Calculated properties

When Rh2Te (No. 189) is calculated with r²SCAN, the first-neighbor distance r(Rh–Te) is 2.53 Å.
When NiRh3 (No. 123) is calculated with r²SCAN, the first-neighbor distance r(Ni–Rh) is 2.59 Å and the d_NN(Rh–Rh) is 2.67 Å.
When Pd2Au2In (No. 12) is calculated with r²SCAN, the d_NN(Au–Au) is 2.83 Å, the first-neighbor distance r(Pd–In) is 2.83 Å, the first-neighbor distance r(Au–In) is 2.84 Å and the d_NN(Pd–Pd) is 2.85 Å.
When Sr4Zn3In (No. 25) is calculated with r²SCAN, the d_NN(Zn–Zn) is 2.67 Å, the first-neighbor distance r(Zn–In) is 2.80 Å, the first-neighbor distance r(Sr–Zn) is 3.23 Å and the first-neighbor distance r(Sr–In) is 3.41 Å.
We ran r2SCAN+U on KMnCl2F (P4/mmm) and found that its first-neighbor distance r(Mn–F) is 2.04 Å, its first-neighbor distance r(Mn–Cl) is 2.58 Å and its first-neighbor distance r(K–Cl) is 3.29 Å.
We ran r²SCAN on YNi2Zn (No. 194) and found that its first-neighbor distance r(Ni–Zn) is 2.43 Å and its first-neighbor distance r(Y–Ni) is 2.73 Å.
When Ca2MgGa7 (No. 115) is calculated with r²SCAN, the d_NN(Ga–Ga) is 2.45 Å, the first-neighbor distance r(Mg–Ga) is 2.66 Å and the first-neighbor distance r(Ca–Ga) is 3.25 Å.
We ran r²SCAN on Ba8IrPt2Ag (P2/m) and found that its first-neighbor distance r(Ba–Ir) is 3.06 Å, its first-neighbor distance r(Ba–Pt) is 3.12 Å and its first-neighbor distance r(Ba–Ag) is 3.32 Å.